Calculated properties

At the r²SCAN+U shifted to the HSE06 gap level, BaMn2V2O8 (space group I41/acd) shows a n_o(589 nm) of 2.23 and a refractive index n in the crystallographic c direction at λ = 589 nm of 2.20.
According to r²SCAN, triclinic Sr2ZnIrO6 (space group P-1, triclinic) has a mean Bader basin volume V_Bader of Sr of 15.7 Å³, a mean Bader basin volume V_Bader of Zn of 8.1 Å³, a mean Bader basin volume V_Bader of Ir of 10.3 Å³ and a mean Bader basin volume V_Bader of O of 12.3 Å³.